Computed values

When KRbCd2Ir2Cl12 (C2) (+2% uniaxial strain along [100], other dimensions held) is calculated with r2SCAN, the nearest-neighbor distance averaged over all atoms is 2.488 Å, the d_min(Rb–first shell) is 3.239 Å and the longest Rb bond length in the first coordination shell is 3.303 Å.
When Fr3CuAg2As2 (C2/m) is calculated with DSH, the computed direct gap E_g,dir is 2.234 eV.
We ran BEEF-vdW on Ca2AuZn2Sb3 (P63/mmc) (at 0.5 GPa) and found that its DOS near E_F (about ±0.4 eV) is 0.126 states/eV per atom.
We ran PET-OMat-S (machine-learned potential) on LaPtGaN (P4/nmm) and found that its E_f is -1.0 eV atom⁻¹.
We ran PBEsol on PdNi2Co2In (P3m1) and found that its computed bandgap is 0.0 eV.
When Ti3Ru5Al2 (P4/mmm) is calculated with SevenNet-0 (machine-learned potential), the atomic volume is 14 Å³ per atom.
We ran r2SCAN on YIrP (P-6m2) and found that its elastic stiffness constant C13 is 98.95 GPa, its elastic stiffness constant C33 is 148.3 GPa, its elastic stiffness constant C44 is 53.05 GPa, its isotropic Poisson ratio (VRH) is 0.339, its longitudinal acoustic velocity (polycrystalline average) is 4.879 km s⁻¹ and its transverse elastic wave velocity in the polycrystal is 2.407 km s⁻¹.
We ran SevenNet-l3i5 (machine-learned potential) on CeCoNiSb2 (P4/nmm) (remark: without LO-TO splitting) and found that its top zone-centre optical mode is 247 1/cm.
We ran LDA on O3-type NaCoO2 (remark: doubtful: it includes the strain energy of another functional's geometry) and found that its E_f is -1.6 eV atom⁻¹.
We ran PBEsol on CrFe4Rh (F-43m) (+2.25% biaxial strain in the (001) plane, other dimensions held) (remark: doubtful) and found that its net magnetization is 1.0 μ_B/atom.
When WMo4C3 (I4/mcm) is calculated with r2SCAN, the crystal density is 10.75 g/cm^3, the nearest-neighbor distance averaged over all atoms is 2.273 Å, the a-axis length is 8.507 Å, the c-axis lattice parameter is 5.155 Å and the average C-site bond length (10 nearest neighbors) is 2.478 Å.
We ran SevenNet-0 (machine-learned potential) on Cu2AlBS4 (P1) and found that its E_f is -0.5 eV atom⁻¹.
We ran r2SCAN+D3(BJ)-ATM on Hf2V3Rh (R-3m) and found that its E_f is -0.4 eV atom⁻¹.
We ran HSE06 on CaAgBi (P63mc) and found that its E_f is -0.7 eV atom⁻¹.
When ordered W0.75Mo0.25O3 (Pmm2) (+1% biaxial strain in the (010) plane) is calculated with r2SCAN, the atomic volume is 14 Å³ per atom.
When In3Ga5P7Sb (Pm) is calculated with PET-OMat-S (machine-learned potential), the softest optical mode frequency at q = 0 (negative if unstable) is 28.82 1/cm.
We ran HSE06 on Fe2Rh3Pt2 (C2/m) (on the lattice of Ir2Rh3Pt2) and found that its computed bandgap is 0.0 eV.
We ran HSE06 on LaBiO4 (C2/c) (+1% uniaxial strain along [010]) and found that its a-axis length is 7.423 Å, its b lattice parameter is 11.70 Å, its c-axis lattice parameter is 5.299 Å, its crystal density is 7.709 g/cm^3, its nearest-neighbor distance averaged over all atoms is 2.098 Å and its d_min(Bi–first shell) is 2.018 Å.
When GaAl2P3 (P3m1) (-1.6% uniaxial strain along [0001]) is calculated with GW (G0W0@PBE), the computed direct gap E_g,dir is 2.766 eV.
When Ba2PdSe (R-3m) is calculated with RPA@r2SCAN, the E_f is -1.4 eV atom⁻¹.
We ran SCAN+rVV10 on SrZnSi (P-6m2) and found that its computed bandgap is 0.0 eV.
We ran HSE06+D3(BJ) on C10H10Br4N2Pt (C2/m) and found that its E_f is -0.2 eV atom⁻¹.
When Ba2TiTaO6 (Fm-3m) (at 4.5 GPa) is calculated with PBEsol, the DOS near E_F (about ±0.2 eV) is 0.199 states/eV per atom.
We ran PET-OMat-S (machine-learned potential) on Sr2IrPtSi2 (P-4m2) and found that its elastic stiffness constant C44 is 25.45 GPa, its isotropic Poisson ratio (VRH) is 0.257, its longitudinal acoustic velocity (polycrystalline average) is 3.968 km s⁻¹, its transverse elastic wave velocity in the polycrystal is 2.269 km s⁻¹ and its Debye temperature from elastic wave velocities is 258.5 K.